| crystal | space group | system | theory | remark | result |
|---|---|---|---|---|---|
| Co<sub>4</sub>CP | Fddd, No. 70 | - | PBEsol | - | near-Fermi-level density of states (DOS, window half-width ≈ 0.4 eV) 0.875 states/eV per atom |
| Sn<sub>8</sub>GaTlZn<sub>6</sub>Ba<sub>4</sub> | I-42m, No. 121 | - | HSE06 | - | near-Fermi-level density of states (DOS, window half-width ≈ 0.4 eV) 0.223 states/eV per atom |
| Pt<sub>2</sub>ZrVS<sub>8</sub> | P3m1, No. 156 | under an applied pressure of 1.5 GPa | SCAN | - | near-Fermi-level density of states (DOS, window half-width ≈ 0.4 eV) 0.265 states/eV per atom; spin polarization around the Fermi energy 67.91 %; highest spin magnetic moment among all atomic sites 1.394 μ_B |
| ordered NbMo<sub>0.5</sub>W<sub>0.5</sub>S<sub>3</sub>Se | P1, No. 1 | (001)-plane biaxial strain: -3% | rev-vdW-DF2 | - | near-Fermi-level density of states (DOS, window half-width ≈ 0.4 eV) 0.506 states/eV per atom; total energy per atom referenced to zero strain 16.36 meV/atom; mean in-plane stress (negative in compression) -4.720 GPa |
| Pd<sub>2</sub>EuSrAs<sub>2</sub> | Imm2, No. 44 | - | HSE06 | - | near-Fermi-level density of states (DOS, window half-width ≈ 0.4 eV) 0.574 states/eV per atom; spin polarization around the Fermi energy 32.76 %; highest spin magnetic moment among all atomic sites 6.852 μ_B |
| AlGaNSb | Cm, No. 8 | ordering with Cm symmetry, 50% of pairs unlike | r2SCAN | doubtful: a label or description may not fit the structure that was computed | near-Fermi-level density of states (DOS, window half-width ≈ 0.4 eV) 0.179 states/eV per atom; energy relative to the Pmc21 ordering 22.02 meV/atom |
| VPt2 | I41/amd | - | OFR2 | - | near-Fermi-level density of states (DOS, window half-width ≈ 0.4 eV) 0.932 states/eV per atom |
| ordered CrTa<sub>0.5</sub>Nb<sub>0.5</sub>C<sub>2</sub> | P2/m, No. 10 | - | optPBE-vdW | - | near-Fermi-level density of states (DOS, window half-width ≈ 0.4 eV) 0.557 states/eV per atom; spin polarization around the Fermi energy 34.47 %; highest spin magnetic moment among all atomic sites 1.895 μ_B |